Calculated properties

Ta3MoAu2 (Amm2) by PET-OMat-S (machine-learned potential) (remark: doubtful: the cell and its end members may not have kept one structure) → excess enthalpy over a mechanical mixture of Fmmm Ta2Au and Fmmm Mo2Au -34.44 meV atom⁻¹